Simulation summary

## Si, Tl at a substitutional site (Tl$_\text{Si}$), charge 0, spin 1/2, about C3v symmetry, nucleus: Si with 4 Si at 2.35 to 2.36 Å, 3.71 Å from the atom with the most spin, mean of 3 alike
HSE06 results
remark: probably depends on the cell's size; the isotropic part lacks core polarization
²⁹Si Fermi contact term: -9.29 MHz
anisotropic part b of the silicon-29 hyperfine interaction (where A∥ = a + 2b): -4.86 MHz